DFT results

## Ir2ZnAl2 (P-3m1), (01-11) surface
RPBE results
C adsorption energy (RPBE): 2.92 eV

## Nd2Ni12P7 (P-6), (10-10) surface
RPBE results
C adsorption energy (RPBE): 2.72 eV
O adsorption energy (RPBE): -1.02 eV
RPBE adsorption energy of C relative to that of O: 3.74 eV

## (001)-oriented Rb₂Rh₄SiAs₃ surface (Amm2, No. 38), slab: large
RPBE results
C adsorption energy (RPBE): 3.82 eV
CH₃ adsorption energy using the revised PBE functional of Hammer, Hansen and Nørskov: 0.77 eV
E_ads(C) − E_ads(CH₃) (RPBE): 3.05 eV

## strontia (SrO) (P6₃/mmc, No. 194), (10-10) surface plane
RPBE results
C adsorption energy (RPBE): 4.34 eV